DFT results

r2SCAN with HSE06's shift gives amorphous Ta58Si29Zr13 oxide (remark: a learned potential made the glass) a theoretical optical gap E_opt from Tauc extrapolation of 4.980 eV and a refractive index n at λ = 633 nm of 1.921.
r2SCAN with HSE06's shift predicts that amorphous Hf₀.₄₂La₀.₃₁Zr₀.₁₆Ti₀.₁₁O₁.₈₅ (remark: a learned potential made the glass) has a theoretical optical gap E_opt from Tauc extrapolation of 4.644 eV and a refractive index n at λ = 633 nm of 2.101.
r2SCAN with HSE06's shift gives amorphous Si76K24 oxide (remark: a learned potential made the glass) a theoretical optical gap E_opt from Tauc extrapolation of 6.438 eV and a refractive index n at λ = 633 nm of 1.465.
r2SCAN with HSE06's shift gives amorphous Zr₀.₇₅Al₀.₁₃Ti₀.₁₂O₁.₉₄ (remark: a learned potential made the glass) a theoretical optical gap E_opt from Tauc extrapolation of 4.519 eV and a refractive index n at λ = 633 nm of 2.157.
r2SCAN with HSE06's shift predicts that amorphous Hf84Nb16 oxide (remark: a learned potential made the glass) has a theoretical optical gap E_opt from Tauc extrapolation of 4.369 eV and a refractive index n at λ = 633 nm of 2.131.
r2SCAN with HSE06's shift predicts that amorphous Ta₀.₅₆Si₀.₄₄O₂.₂₈ (remark: a learned potential made the glass) has a theoretical optical gap E_opt from Tauc extrapolation of 5.009 eV and a refractive index n at λ = 633 nm of 1.785.
r2SCAN with HSE06's shift gives amorphous Si₀.₃Ge₀.₂₉Se₀.₂₂S₀.₁₉ (remark: a learned potential made the glass; this method failed a lab check: Tauc gap, between like materials) a theoretical optical gap E_opt from Tauc extrapolation of 1.042 eV.
r2SCAN with HSE06's shift predicts that amorphous Zr₀.₇₁Y₀.₁₅Si₀.₁₄O₁.₉₃ (remark: a learned potential made the glass) has a theoretical optical gap E_opt from Tauc extrapolation of 5.144 eV and a refractive index n at λ = 633 nm of 2.079.
r2SCAN with HSE06's shift predicts that amorphous Zr₀.₅₇Mg₀.₄₃O₁.₅₇ (remark: a learned potential made the glass) has a theoretical optical gap E_opt from Tauc extrapolation of 5.387 eV and a refractive index n at λ = 633 nm of 2.007.
r2SCAN with HSE06's shift predicts that amorphous Zr₀.₅₃Hf₀.₂₆La₀.₂₁O₁.₉ (remark: a learned potential made the glass) has a theoretical optical gap E_opt from Tauc extrapolation of 5.239 eV and a refractive index n at λ = 633 nm of 2.126.
r2SCAN with HSE06's shift predicts that amorphous Ta₀.₅₉Al₀.₂₂Hf₀.₁₉O₂.₁₉ (remark: a learned potential made the glass) has a theoretical optical gap E_opt from Tauc extrapolation of 4.809 eV and a refractive index n at λ = 633 nm of 2.024.
r2SCAN with HSE06's shift predicts that amorphous Se₀.₅₃Sb₀.₂₈As₀.₁₄Ge₀.₀₅ (remark: a learned potential made the glass; this method failed a lab check: Tauc gap, between like materials) has a theoretical optical gap E_opt from Tauc extrapolation of 1.265 eV.
r2SCAN with HSE06's shift predicts that amorphous Se₀.₂₈Ge₀.₂₅Sb₀.₂₅Te₀.₂₂ (remark: a learned potential made the glass; this method failed a lab check: Tauc gap, between like materials) has a theoretical optical gap E_opt from Tauc extrapolation of 0.770 eV.
r2SCAN with HSE06's shift predicts that amorphous Hf₀.₉₁La₀.₀₉O₁.₉₆ (remark: a learned potential made the glass) has a theoretical optical gap E_opt from Tauc extrapolation of 5.545 eV and a refractive index n at λ = 633 nm of 2.088.
r2SCAN with HSE06's shift predicts that amorphous silicon aluminum oxynitride (Al/(Si+Al) = 0.11, N/(N+O) = 0.1) (remark: a learned potential made the glass) has a theoretical optical gap E_opt from Tauc extrapolation of 6.179 eV and a refractive index n at λ = 633 nm of 1.555.
r2SCAN with HSE06's shift predicts that amorphous Si₀.₈Ca₀.₂O₁.₈ (remark: a learned potential made the glass) has a theoretical optical gap E_opt from Tauc extrapolation of 6.842 eV and a refractive index n at λ = 633 nm of 1.528.
r2SCAN with HSE06's shift gives amorphous Si₀.₆₉Mg₀.₃₁O₁.₆₉ (remark: a learned potential made the glass) a theoretical optical gap E_opt from Tauc extrapolation of 6.113 eV and a refractive index n at λ = 633 nm of 1.530.
r2SCAN with HSE06's shift predicts that amorphous La₀.₄₁Ti₀.₄Ta₀.₁₉O₁.₈₉ (remark: a learned potential made the glass) has a theoretical optical gap E_opt from Tauc extrapolation of 4.579 eV and a refractive index n at λ = 633 nm of 2.150.
r2SCAN with HSE06's shift predicts that amorphous Zr₀.₂₉Pb₀.₂₃Bi₀.₁₇Te₀.₃₁O₁.₆₉ (remark: a learned potential made the glass) has a theoretical optical gap E_opt from Tauc extrapolation of 3.373 eV and a refractive index n at λ = 633 nm of 2.219.
r2SCAN with HSE06's shift gives amorphous S₀.₆₆Sb₀.₂₆Ge₀.₀₈ (remark: a learned potential made the glass; this method failed a lab check: Tauc gap, between like materials) a theoretical optical gap E_opt from Tauc extrapolation of 2.034 eV.
r2SCAN with HSE06's shift predicts that amorphous Nb11Te89 oxide (remark: a learned potential made the glass) has a theoretical optical gap E_opt from Tauc extrapolation of 3.599 eV and a refractive index n at λ = 633 nm of 2.195.
r2SCAN with HSE06's shift predicts that amorphous Se₀.₆₃Si₀.₂₃Ge₀.₁₄ (remark: a learned potential made the glass; this method failed a lab check: Tauc gap, between like materials) has a theoretical optical gap E_opt from Tauc extrapolation of 2.193 eV.
r2SCAN with HSE06's shift predicts that amorphous silicon yttrium oxynitride (Y/(Si+Y) = 0.28, N/(N+O) = 0.67) (remark: a learned potential made the glass) has a theoretical optical gap E_opt from Tauc extrapolation of 4.320 eV and a refractive index n at λ = 633 nm of 2.007.
r2SCAN with HSE06's shift gives amorphous Ge9In7Te72S12 (remark: a learned potential made the glass; this method failed a lab check: Tauc gap, between like materials) a theoretical optical gap E_opt from Tauc extrapolation of 0.562 eV.
r2SCAN with HSE06's shift gives amorphous Ge26Te67Se7 (remark: a learned potential made the glass; this method failed a lab check: Tauc gap, between like materials) a theoretical optical gap E_opt from Tauc extrapolation of 0.620 eV.
r2SCAN with HSE06's shift gives amorphous Te₀.₄₈Sb₀.₃₂Ge₀.₂ (remark: a learned potential made the glass; this method failed a lab check: Tauc gap, between like materials) a theoretical optical gap E_opt from Tauc extrapolation of 0.451 eV.
r2SCAN with HSE06's shift predicts that amorphous Ge28La26Nb26Pb20 oxide (remark: a learned potential made the glass) has a theoretical optical gap E_opt from Tauc extrapolation of 4.121 eV and a refractive index n at λ = 633 nm of 2.079.
r2SCAN with HSE06's shift gives amorphous Se₀.₅₂Ge₀.₃₅Sb₀.₁₃ (remark: a learned potential made the glass; this method failed a lab check: Tauc gap, between like materials) a theoretical optical gap E_opt from Tauc extrapolation of 1.163 eV.
r2SCAN with HSE06's shift predicts that amorphous Si69Mg23B8 oxynitride with 5% N (remark: a learned potential made the glass) has a theoretical optical gap E_opt from Tauc extrapolation of 6.265 eV and a refractive index n at λ = 633 nm of 1.543.
r2SCAN with HSE06's shift gives amorphous Se₀.₇₂Si₀.₂₈ (remark: a learned potential made the glass; this method failed a lab check: Tauc gap, between like materials) a theoretical optical gap E_opt from Tauc extrapolation of 2.284 eV.
r2SCAN with HSE06's shift predicts that amorphous Te₀.₃₈Se₀.₃₅Sb₀.₂₇ (remark: a learned potential made the glass; this method failed a lab check: Tauc gap, between like materials) has a theoretical optical gap E_opt from Tauc extrapolation of 0.724 eV.
r2SCAN with HSE06's shift predicts that amorphous Hf₀.₆₉La₀.₂₂Sc₀.₀₉O₁.₈₅ (remark: a learned potential made the glass) has a theoretical optical gap E_opt from Tauc extrapolation of 5.379 eV and a refractive index n at λ = 633 nm of 2.104.